{"compound": "monoclinic Ge3SbSe6", "space_group": "P2_1/m", "method": "r²SCAN+rVV10", "mean Bader basin volume (Ge) [Å³]": 17.0, "mean Bader basin volume (Sb) [Å³]": 24.2, "mean Bader basin volume (Se) [Å³]": 29.5}
{"compound": "hexagonal GaZrNi2", "space_group": "P6_3/mmc", "method": "r2SCAN meta-GGA", "mean Bader basin volume (Ni) [Å³]": 14.7, "mean Bader basin volume (Zr) [Å³]": 13.5, "mean Bader basin volume (Ga) [Å³]": 14.7}
{"compound": "tetragonal In2PdRhLa", "space_group": "P4/nmm", "method": "r2SCAN meta-GGA", "mean Bader basin volume (La) [Å³]": 23.6, "mean Bader basin volume (Pd) [Å³]": 24.9, "mean Bader basin volume (Rh) [Å³]": 22.1, "mean Bader basin volume (In) [Å³]": 20.8}
{"compound": "tetragonal Ru3MgSc4", "space_group": "P4/mmm", "method": "r2SCAN meta-GGA", "mean Bader basin volume (Sc) [Å³]": 11.2, "mean Bader basin volume (Mg) [Å³]": 7.8, "mean Bader basin volume (Ru) [Å³]": 29.2}
{"compound": "Sr8Pd5Au", "space_group": "I-4", "method": "r2SCAN meta-GGA", "mean Bader basin volume (Sr) [Å³]": 21.4, "mean Bader basin volume (Pd) [Å³]": 40.9, "mean Bader basin volume (Au) [Å³]": 42.0}
{"compound": "C3H5LiO4", "space_group": "P21/c", "method": "r²SCAN+rVV10", "mean Bader basin volume (Li) [Å³]": 3.1, "mean Bader basin volume (H) [Å³]": 4.7, "mean Bader basin volume (C) [Å³]": 6.3, "mean Bader basin volume (O) [Å³]": 16.9}
{"compound": "tetragonal Al6AuNiY2", "space_group": "P4mm", "method": "r2SCAN meta-GGA", "mean Bader basin volume (Y) [Å³]": 16.5, "mean Bader basin volume (Ni) [Å³]": 28.1, "mean Bader basin volume (Au) [Å³]": 35.9, "mean Bader basin volume (Al) [Å³]": 14.8}
{"compound": "hexagonal In3AgPt2La3", "space_group": "P-62m", "method": "r2SCAN meta-GGA", "mean Bader basin volume (La) [Å³]": 22.2, "mean Bader basin volume (Pt) [Å³]": 28.8, "mean Bader basin volume (Ag) [Å³]": 23.1, "mean Bader basin volume (In) [Å³]": 24.6}
{"compound": "monoclinic AgAlS2O8", "space_group": "C2/m", "method": "r2SCAN meta-GGA", "mean Bader basin volume (Ag) [Å³]": 19.6, "mean Bader basin volume (Al) [Å³]": 3.2, "mean Bader basin volume (S) [Å³]": 3.4, "mean Bader basin volume (O) [Å³]": 14.2}
{"compound": "monoclinic Hf4GeSb7", "space_group": "Pm", "method": "r2SCAN meta-GGA", "mean Bader basin volume (Hf) [Å³]": 15.4, "mean Bader basin volume (Ge) [Å³]": 21.0, "mean Bader basin volume (Sb) [Å³]": 27.8}
{"compound": "tetragonal GaNi3Sr2Ge4", "space_group": "P-4m2", "method": "r2SCAN meta-GGA", "mean Bader basin volume (Sr) [Å³]": 17.2, "mean Bader basin volume (Ni) [Å³]": 15.7, "mean Bader basin volume (Ga) [Å³]": 16.9, "mean Bader basin volume (Ge) [Å³]": 20.0}
{"compound": "cubic BiAgCs2Br6", "space_group": "Fm-3m", "method": "r²SCAN+rVV10", "mean Bader basin volume (Cs) [Å³]": 41.1, "mean Bader basin volume (Ag) [Å³]": 18.7, "mean Bader basin volume (Bi) [Å³]": 21.5, "mean Bader basin volume (Br) [Å³]": 38.7}